First-principles data

[r2SCAN+rVV10] amorphous Si28B6P4O75 (BPSG, 3 B : 2 P : 14 Si), reaction Si-O + H2S → Si-SH + H-O of one molecule with one Si-O bond, one 1.62 Å bond taken as typical, in a 143° Si–O–Si linkage with 4 O on the attacked Si and 2 Si on the leaving-group O, on reaching the transition state (remark: the glass is a bond-switching model): leaving-group distance d(Si–O_lg) at the attacked Si = 2.01 Å, Si–S_mol distance at the attacked Si = 2.26 Å, S(molecule)–H(transferred) distance = 2.03 Å, internuclear distance r from the migrating H to the leaving-group O = 1.01 Å